PBEsol gives LaYTa₂O₈ (P2) a distance from yttrium to the closest atom in its first coordination shell of 2.285 angstrom and a longest Y–neighbour distance in the first coordination sphere of 2.563 angstrom.
PBEsol gives LaYAl2O6 (R32) (-1% biaxial strain in the (10-10) plane) (remark: doubtful: the cells may differ in a second way, such as a distortion that only some of them made, so their differences needn't come from the stated change) a distance from yttrium to the closest atom in its first coordination shell of 2.286 angstrom and a longest Y–neighbour distance in the first coordination sphere of 2.311 angstrom.
r2SCAN gives YSc₂InN₄ (P2/m) a distance from yttrium to the closest atom in its first coordination shell of 2.372 angstrom and a longest Y–neighbour distance in the first coordination sphere of 2.382 angstrom.
PBE gives YSc₂AlN₄ (C2/m) a distance from yttrium to the closest atom in its first coordination shell of 2.333 angstrom and a longest Y–neighbour distance in the first coordination sphere of 2.349 angstrom.
PBE predicts that Y₆TaNbO₁₄ (C2/m) has a distance from yttrium to the closest atom in its first coordination shell of 2.201 angstrom and a longest Y–neighbour distance in the first coordination sphere of 2.625 angstrom.
PBEsol gives YSc2In3N6 (C2/m) a distance from yttrium to the closest atom in its first coordination shell of 2.316 angstrom and a longest Y–neighbour distance in the first coordination sphere of 2.407 angstrom.
r2SCAN gives Y₂HfTiO₇ (Cm) a distance from yttrium to the closest atom in its first coordination shell of 2.191 angstrom and a longest Y–neighbour distance in the first coordination sphere of 2.602 angstrom.
PBE gives YScAlN3 (C2/m) a distance from yttrium to the closest atom in its first coordination shell of 2.314 angstrom and a longest Y–neighbour distance in the first coordination sphere of 2.517 angstrom.
PBEsol gives Y3ScSi6N8O6 (Cm) a distance from yttrium to the closest atom in its first coordination shell of 2.331 angstrom and a longest Y–neighbour distance in the first coordination sphere of 2.920 angstrom.